Computed values

formula & symmetry & system & theory & remark & result & measured \\
\hline
TiTaSi2 & Immm & - & DFT-PBE & without LO-TO splitting & highest optical phonon frequency at Γ 375 cm^-1 & - \\
Co3NiSi8 & Pm-3m & Ge_Si center, 1 out of 16 & DFT (r2SCAN) & - & DOS near E_F (about ±0.4 eV) 0.250 states/eV per atom & - \\
Mn2RuGe & Ama2 & (100) surface plane, 6.1 Å thin film & RPBE & doubtful: it includes the strain energy of another functional's geometry & E_surf 1.58 J/m² & - \\
Mg2Zn3S5 & Cm & neutral Mg-on-Zn antisite (site 3 of 3), 30-atom cell & HSE06@PBE & - & calculated maximum gap around the Fermi energy 3.727 eV; calculated energy gap between occupied and unoccupied states 3.727 eV & - \\
B20 CoSi & - & (001) surface plane, 6.6 Å thin film & DFT-PBEsol & - & work function 4.65 eV & CoSi (P213): work function 4.87 eV (polycrystal) \\
Ge2SiC & P3m1 & (11-20) surface plane, 3.5 Å thin film & DFT (LDA) & - & electron affinity χ 4.44 eV & - \\
Li2RhGa & F-43m & V_Ga^{0} center, supercell size: 32 atoms, reference: pure elements & PET-OMAD-S (machine-learned potential) & - & energy of formation 2.75 eV & - \\
Ru2CoSn & Fm-3m & - & DFT-PBEsol & - & DOS near E_F (about ±0.4 eV) 1.352 states/eV per atom; degree of spin polarisation around E_F -23.72 %; max. atomic spin moment m_s 1.903 μ_B & - \\